Calculations on MnNi2 (space group #63) with MACE-MPA-0 (machine-learned potential) (remark: not the ground state) yield a bulk modulus of 141 GPa.